First-principles data

r2SCAN+rVV10 run on pristine surface of amorphous InGaZnO4, Cl atom (bonded to 2 Zn of the surface) of reacted HCl (split into Cl (on Zn) and H (on O)), 0.86 nm⁻² coverage (remark: one small patch, and a learned potential made the glass; other products may be lower) finished: minimum Cl–Zn bond distance to the substrate = 2.31 angstrom, maximum bond length r_max(Cl–Zn_surf) = 2.40 angstrom, vertical position with respect to the top non-H surface atom prior to adsorption = 0.3 angstrom
r2SCAN+rVV10 run on hydroxylated wurtzite ZnO(0001) with a bridging OH density of 5.6 × 10¹⁴ cm⁻², Cl atom (bonded to 2 Zn of the surface; one of 2 alike) of reacted BCl3 (split into BCl (on O) and 2 × Cl (on Zn)), 0.92 nm⁻² coverage (remark: the slab has an unscreened polarization field; other products may be lower) finished: minimum Cl–Zn bond distance to the substrate = 2.36 angstrom, maximum bond length r_max(Cl–Zn_surf) = 2.61 angstrom, vertical position with respect to the top non-H surface atom prior to adsorption = 0.6 angstrom